Calculated properties

Compound  System  Theory  Remark  Initial-state O 1s binding energy relative to the average for oxygen in the defect-free film [eV]  Initial-state oxygen 1s core-electron binding energy minus that of the same atom without the defect [eV]
InGaZnO4 in the amorphous state  O atom (bonded to 2 In and 1 Ga; 2.80 Å from the defect) at an O vacancy (charge 0; the missing O was bonded to 2 In and 1 Ga; nearest metals In at 1.9 Å, In at 1.9 Å, Ga at 3.0 Å, In at 3.1 Å and Ga at 3.5 Å)  r2SCAN meta-GGA  not checked against measurements; a learned potential made the glass; with the core hole its sign may differ  -0.17  0.22